Calculated properties

According to VASP (PBE), Au in Cu at 620 °C and −1.5 GPa (remark: positive pressure is hydrostatic tension) has a binding energy of the vacancy–solute complex of 0.154 eV, an impurity–vacancy exchange barrier of 0.749 eV, a relaxation volume V_rel of the solute atom of 7.40 Å^3 and a log₁₀[D_solute/(cm² s⁻¹)] of -12.75.